Calculated properties

## gaseous ZrCl4(SMe2), name: tetrachloro(dimethyl sulfide)zirconium
G0W0@ωB97X-D3(BJ)//ωB97X-D3(BJ) results
remark: not checked against measurements
negative of the energy of occupied level 7 relative to vacuum, counted from the highest, degenerate levels grouped: 13.2 eV
negative of the energy of occupied level 8 relative to vacuum, counted from the highest, degenerate levels grouped: 13.5 eV
negative of the energy of occupied level 9 relative to vacuum, counted from the highest, degenerate levels grouped: 13.9 eV
negative of the energy of occupied level 10 relative to vacuum, counted from the highest, degenerate levels grouped: 15.3 eV
negative of the energy of occupied level 11 relative to vacuum, counted from the highest, degenerate levels grouped: 15.7 eV
negative of the energy of occupied level 12 relative to vacuum, counted from the highest, degenerate levels grouped: 16.3 eV

## gaseous PBr3, name: phosphorus tribromide
G0W0@ωB97X-D3(BJ)//ωB97X-D3(BJ) results
negative of the energy of occupied level 7 relative to vacuum, counted from the highest, degenerate levels grouped: 19.2 eV

## gaseous PdCp, name: (cyclopentadienyl)palladium
G0W0@ωB97X-D3(BJ)//ωB97X-D3(BJ) results
remark: not checked against measurements; a structure keeps a stray imaginary mode
negative of the energy of occupied level 7 relative to vacuum, counted from the highest, degenerate levels grouped: 9.5 eV
negative of the energy of occupied level 8 relative to vacuum, counted from the highest, degenerate levels grouped: 10.0 eV
negative of the energy of occupied level 9 relative to vacuum, counted from the highest, degenerate levels grouped: 10.2 eV
negative of the energy of occupied level 10 relative to vacuum, counted from the highest, degenerate levels grouped: 10.7 eV
negative of the energy of occupied level 11 relative to vacuum, counted from the highest, degenerate levels grouped: 12.9 eV
negative of the energy of occupied level 12 relative to vacuum, counted from the highest, degenerate levels grouped: 12.9 eV

## gaseous MoCl5(NHtBu), name: (tert-butylamido)pentachloromolybdenum
G0W0@ωB97X-D3(BJ)//ωB97X-D3(BJ) results
remark: not checked against measurements
negative of the energy of occupied level 7 relative to vacuum, counted from the highest, degenerate levels grouped: 12.5 eV
negative of the energy of occupied level 8 relative to vacuum, counted from the highest, degenerate levels grouped: 12.8 eV
negative of the energy of occupied level 9 relative to vacuum, counted from the highest, degenerate levels grouped: 13.1 eV
negative of the energy of occupied level 10 relative to vacuum, counted from the highest, degenerate levels grouped: 13.5 eV
negative of the energy of occupied level 11 relative to vacuum, counted from the highest, degenerate levels grouped: 13.8 eV
negative of the energy of occupied level 12 relative to vacuum, counted from the highest, degenerate levels grouped: 13.9 eV

## gaseous SiMe2(CF3), name: dimethyl(trifluoromethyl)silicon
G0W0@ωB97X-D3(BJ)//ωB97X-D3(BJ) results
remark: not checked against measurements
negative of the energy of occupied level 7 relative to vacuum, counted from the highest, degenerate levels grouped: 14.8 eV
negative of the energy of occupied level 8 relative to vacuum, counted from the highest, degenerate levels grouped: 14.9 eV
negative of the energy of occupied level 9 relative to vacuum, counted from the highest, degenerate levels grouped: 15.0 eV
negative of the energy of occupied level 10 relative to vacuum, counted from the highest, degenerate levels grouped: 15.2 eV
negative of the energy of occupied level 11 relative to vacuum, counted from the highest, degenerate levels grouped: 15.4 eV
negative of the energy of occupied level 12 relative to vacuum, counted from the highest, degenerate levels grouped: 15.4 eV

## gaseous Fe(allyl), name: (allyl)iron
G0W0@ωB97X-D3(BJ)//ωB97X-D3(BJ) results
remark: not checked against measurements; a ground state's spin is unsure
negative of the energy of occupied level 7 relative to vacuum, counted from the highest, degenerate levels grouped: 11.9 eV
negative of the energy of occupied level 8 relative to vacuum, counted from the highest, degenerate levels grouped: 12.4 eV
negative of the energy of occupied level 9 relative to vacuum, counted from the highest, degenerate levels grouped: 12.6 eV
negative of the energy of occupied level 10 relative to vacuum, counted from the highest, degenerate levels grouped: 12.7 eV
negative of the energy of occupied level 11 relative to vacuum, counted from the highest, degenerate levels grouped: 12.8 eV
negative of the energy of occupied level 12 relative to vacuum, counted from the highest, degenerate levels grouped: 13.4 eV

## gaseous SiMe3(OPh), name: trimethyl(phenoxy)silane
G0W0@ωB97X-D3(BJ)//ωB97X-D3(BJ) results
negative of the energy of occupied level 7 relative to vacuum, counted from the highest, degenerate levels grouped: 12.7 eV
negative of the energy of occupied level 8 relative to vacuum, counted from the highest, degenerate levels grouped: 13.7 eV
negative of the energy of occupied level 9 relative to vacuum, counted from the highest, degenerate levels grouped: 13.9 eV
negative of the energy of occupied level 10 relative to vacuum, counted from the highest, degenerate levels grouped: 14.4 eV
negative of the energy of occupied level 11 relative to vacuum, counted from the highest, degenerate levels grouped: 14.6 eV
negative of the energy of occupied level 12 relative to vacuum, counted from the highest, degenerate levels grouped: 14.8 eV

## gaseous V(NEtMe)4, name: tetrakis(ethylmethylamido)vanadium
G0W0@ωB97X-D3(BJ)//ωB97X-D3(BJ) results
remark: not checked against measurements
negative of the energy of occupied level 7 relative to vacuum, counted from the highest, degenerate levels grouped: 10.6 eV
negative of the energy of occupied level 8 relative to vacuum, counted from the highest, degenerate levels grouped: 11.1 eV
negative of the energy of occupied level 9 relative to vacuum, counted from the highest, degenerate levels grouped: 12.1 eV
negative of the energy of occupied level 10 relative to vacuum, counted from the highest, degenerate levels grouped: 12.7 eV
negative of the energy of occupied level 11 relative to vacuum, counted from the highest, degenerate levels grouped: 13.6 eV
negative of the energy of occupied level 12 relative to vacuum, counted from the highest, degenerate levels grouped: 13.6 eV